When the IrMg₃Y₃Zn₂ (101̄0) surface (P6̄2m) (6.2 Å thick layer) is calculated with optB88-vdW, the average DOS within approximately ±0.2 eV of the Fermi level is 1.063 states/eV per atom. When the Ge₂Pd₃SiTi₃ (101̄0) surface (P6̄2m) (17.0 Å thick layer) is calculated with r2SCAN meta-GGA, the average DOS within approximately ±0.2 eV of the Fermi level is 0.675 states/eV per atom. We ran HISS on Mo₂TaW₂ (R3̄m) and found that its average DOS within approximately ±0.2 eV of the Fermi level is 0.323 states/eV per atom. When the Hf₄MnRh₃ (110) surface (P4/mmm) (6.8 Å thick layer) is calculated with HISS, the average DOS within approximately ±0.2 eV of the Fermi level is 0.425 states/eV per atom, the spin polarization P close to the Fermi level is -1.20 % and the largest atomic spin magnetic moment is 3.916 μ_B. We ran optB86b-vdW on cubic zirconium(III) nitride and found that its average DOS within approximately ±0.2 eV of the Fermi level is 0.338 states/eV per atom and its mean Fermi velocity ⟨v_F⟩ is 10.05 10⁵ m/s. We ran r2SCAN meta-GGA on the BCo₂Fe (010) surface (Pnma) (13.0 Å thick layer) and found that its average DOS within approximately ±0.2 eV of the Fermi level is 0.558 states/eV per atom, its spin polarization P close to the Fermi level is -43.19 % and its largest atomic spin magnetic moment is 2.877 μ_B. We ran r2SCAN meta-GGA on the Al₄RhRu₃ (100) surface (I4/mmm) (4.2 Å thick layer) and found that its average DOS within approximately ±0.2 eV of the Fermi level is 1.037 states/eV per atom. We ran optB88-vdW on the BMo₄Si (101) surface (P4/mcc) (9.2 Å thick layer) and found that its average DOS within approximately ±0.2 eV of the Fermi level is 0.619 states/eV per atom. We ran r2SCAN meta-GGA on Fe₂La₂NP₂ (C2/m) and found that its average DOS within approximately ±0.2 eV of the Fermi level is 0.683 states/eV per atom. We ran r2SCAN meta-GGA on the (11-20) surface of Mg2Au4AgAl (R-3m) (11.4 Å film) and found that its average DOS within approximately ±0.2 eV of the Fermi level is 0.302 states/eV per atom. When the (100) surface of Ta4Mo (I4/m) (10.9 Å film) is calculated with r²SCAN+D3(BJ), the average DOS within approximately ±0.2 eV of the Fermi level is 0.975 states/eV per atom. When a thin (001)-oriented layer of GeLa₄Sb (roughly 9 angstroms thick, using the ordered phase's crystallographic axes, outermost antimony atoms replaced by bismuth) is calculated with DFT-LDA, the average DOS within approximately ±0.2 eV of the Fermi level is 1.323 states/eV per atom. When Zr2VS4Te2 (Cm) is calculated with HSE06+D3(BJ), the average DOS within approximately ±0.2 eV of the Fermi level is 0.196 states/eV per atom, the spin polarization P close to the Fermi level is 30.46 % and the largest atomic spin magnetic moment is 1.722 μ_B. We ran DFT (PBEsol) on the AuTa₂ (010) surface (Fmmm) (10.6 Å thick layer) and found that its average DOS within approximately ±0.2 eV of the Fermi level is 0.834 states/eV per atom. We ran DFT (PBEsol) on the Ga₄Mn₃ (101̄1) surface (R3̄m) (7.1 Å thick layer) and found that its average DOS within approximately ±0.2 eV of the Fermi level is 0.536 states/eV per atom, its spin polarization P close to the Fermi level is -27.62 % and its largest atomic spin magnetic moment is 3.357 μ_B. When AlGa₄Ni₅ (P4/mmm) is calculated with r²SCAN+rVV10, the average DOS within approximately ±0.2 eV of the Fermi level is 0.388 states/eV per atom.